DFT results

BN (F-43m), Be on B's site next to Be on B's site, in its lowest form at each charge by HSE06 (remark: the spin is unsure; not checked against measurements) → (0/-1) charge transition level above the VBM at -1.5% hydrostatic volume change 0.179 eV, (0/-1) charge transition level above the VBM at +1.5% hydrostatic volume change 0.169 eV, (0/-1) transition level above the valence band maximum under -2% biaxial (001) in-plane strain, for the lowest-energy orientation 0.159 eV, (0/-1) transition level above the valence band maximum under +2% biaxial (001) in-plane strain, for the lowest-energy orientation 0.044 eV, defect level E(0/-1) − E_v in the most stable orientation, uniaxially stressed along [110] to -1% strain 0.159 eV, defect level E(0/-1) − E_v in the most stable orientation, uniaxially stressed along [110] to +1% strain 0.140 eV